Simulation summary

We ran PBE+rVV10L on a sheet of SbOBr [P4/nmm] (1 layer) and found that its VBM depth below vacuum is 6.73 eV.